Simulation summary

Task: estimate the HSE06 on r²SCAN geometries result for an O atom (bonded to 3 In and 1 Zn at 2.01 to 2.28 Å) in amorphous phase of In-Ga-Zn-O with 3:1:1 cation stoichiometry (pristine, quenched model 3) (remark: such values missed their lab check; a learned potential made the glass).
Answer: oxygen-17 quadrupolar coupling C_Q -3.11 MHz

Q: What does DFT-r2SCAN give for an O atom (bonded to 1 In and 3 Zn at 1.89 to 2.17 Å) in amorphous In-Zn-O with In:Zn = 1:2 (pristine, quenched model 2) (remark: such values missed their lab check; a learned potential made the glass)?
A: The oxygen-17 quadrupolar coupling C_Q is -3.65 MHz and the electric field gradient asymmetry parameter is 0.52.

Q: What does LAK on r²SCAN geometries give for an O atom (bonded to 1 In, 1 Ga and 1 Zn; 3.73 Å from the defect) at an O vacancy (charge 0; the missing O was bonded to 1 In, 1 Ga and 1 Zn; nearest metals In at 1.9 Å, Zn at 2.0 Å, Ga at 2.0 Å, Zn at 3.2 Å and Zn at 3.3 Å) in amorphous phase of In-Ga-Zn-O with 1:1:4 cation stoichiometry (remark: such values missed their lab check; a learned potential made the glass; it may ionize in a larger cell)?
A: The oxygen-17 quadrupolar coupling C_Q is 4.83 MHz.

Q: What does HSE06 on r²SCAN geometries give for an O atom (bonded to 1 In and 2 Ga; 3.90 Å from the defect) at interstitial H (charge +1; as a hydroxyl; nearest metals In at 2.6 Å, In at 2.6 Å, In at 2.7 Å, Ga at 2.8 Å and In at 3.0 Å) in amorphous phase of In-Ga-Zn-O with 4:2:3 cation stoichiometry (remark: such values missed their lab check; a learned potential made the glass)?
A: The oxygen-17 quadrupolar coupling C_Q is 5.00 MHz.

Q: What does LAK on r²SCAN geometries give for an O atom (bonded to 2 In and 1 Ga; 3.05 Å from the defect) at an O vacancy holding one H (charge -1; as H on metal; the missing O was bonded to 2 In and 1 Ga; nearest metals In at 1.8 Å, In at 2.2 Å, Ga at 2.9 Å, Ga at 3.2 Å and Ga at 3.2 Å) in amorphous In-Ga-O with In:Ga = 2:1 (remark: such values missed their lab check; a learned potential made the glass; it may ionize in a larger cell; metals trap two of the electrons, and in HSE06 such forms are almost never as stable as charge +1)?
A: The oxygen-17 quadrupolar coupling C_Q is 3.94 MHz.

Task: estimate the HSE06 on r²SCAN geometries result for an O atom (bonded to 1 In and 2 Ga at 1.83 to 2.16 Å) in InGaZnO4 in a low-density amorphous state at 5.53 g/cm³ (pristine, quenched model 4) (remark: such values missed their lab check; a learned potential made the glass).
Answer: oxygen-17 quadrupolar coupling C_Q 4.05 MHz

Q: What does DFT-r2SCAN give for an O atom (bonded to 1 In, 1 Ga and 2 Zn; 2.81 Å from the defect) at interstitial H (charge -1; as H on metal; nearest metals Zn at 1.6 Å, Zn at 1.7 Å, In at 2.7 Å, In at 3.4 Å and Ga at 3.6 Å) in amorphous phase of In-Ga-Zn-O with 5:1:6 cation stoichiometry (remark: such values missed their lab check; a learned potential made the glass; usually not the lowest form at this charge; includes a lasting rearrangement of the glass)?
A: The oxygen-17 quadrupolar coupling C_Q is 1.70 MHz and the electric field gradient asymmetry parameter is 0.88.

Task: estimate the r²SCAN with semicore states result for an O atom (bonded to 1 Ga and 3 Zn at 1.91 to 2.03 Å) in amorphous phase of In-Ga-Zn-O with 1:1:2 cation stoichiometry (pristine, quenched model 1) (remark: such values missed their lab check; a learned potential made the glass; the sign means little, as η is near 1).
Answer: oxygen-17 quadrupolar coupling C_Q 3.70 MHz